crystal	symmetry	case	method	result	measured
trigonal LaGeSbO$_6$(10$\bar{1}$1)	P312	-	DFT (r2SCAN)	surface energy σ 1.1 J/m^2	-
Gd2TiO5	Pnma	(210) surface	DFT (r2SCAN)	IP 6.4 eV	-
rhombohedral Sn$_4$KSe$_8$	R$\bar{3}$m	-	r²SCAN+rVV10	ρ$_{calc}$ 4.58 g/cm3; atomization energy per atom 3.36 eV atom⁻¹; density of states at the Fermi level 0.23 per eV per atom	-
rock-salt burnt lime	-	-	r²SCAN0	calculated E$_g$ 6.4 eV	band gap = 7.09 eV (rock-salt)